Computed values

We ran PBEsol on a (001) film of Au3Ga2Al (about 10 Å thick ({001} on the underlying tetragonal axes)) and found that its lattice constant a is 3.715 Å, its lattice constant b is 10.39 Å, its mean distance to the nearest neighbour is 2.563 Å and its height between the outermost atoms is 8.501 Å.

We ran r2SCAN on Lu substituting for Y (next to 2 Sb, 1 Sn and 3 Te) in Y8SnSb3Te4 [R-3m] (6.25% Lu) and found that its lattice constant a is 8.755 Å, its lattice constant c is 21.49 Å, its mean distance from the doped site to its 6 nearest neighbours is 3.063 Å and its change in volume per atom is -0.379 %.

We ran r2SCAN on Cl substituting for C in Ti2W4CN5 [P3m1] (1 in 4) and found that its lattice constant a is 2.885 Å, its lattice constant c is 17.05 Å, its mean distance from the doped site to its 6 nearest neighbours is 2.300 Å and its change in volume per atom is 1.462 %.

When a substitutional S impurity at the B site (site 2 of 3) in tetragonal yttrium tetraboride [P4/mbm] (dopant: S, 6.25%) is calculated with r2SCAN, the lattice constant a is 7.167 Å, the lattice constant c is 4.101 Å, the mean distance from the doped site to its 3 nearest neighbours is 1.892 Å and the change in volume per atom is 3.913 %.

We ran r2SCAN on a substitutional C impurity at the N site in cubic V3PtN [Pm-3m] (sublattice concentration 1/7) and found that its lattice constant a is 3.914 Å, its mean distance from the doped site to its 6 nearest neighbours is 1.971 Å and its change in volume per atom is 0.356 %.

When Co3Ga [Fm-3m] is calculated with r2SCAN, the lattice constant a is 5.670 Å.

When Ca4YSe5 [I4/mmm] is calculated with r2SCAN, the lattice constant a is 4.156 Å, the lattice constant c is 29.51 Å, the density is 4.197 g/cm³, the mean distance to the nearest neighbour is 2.927 Å and the shortest distance between two atoms is 2.900 Å.

We ran r2SCAN on a substitutional Ba impurity at the Ca site (20-fold site) in rhombohedral Ca3PtNi8 [R-3m] (sublattice concentration 1/9) and found that its lattice constant a is 5.010 Å, its lattice constant c is 24.64 Å, its mean distance from the doped site to its 20 nearest neighbours is 3.154 Å and its change in volume per atom is 1.612 %.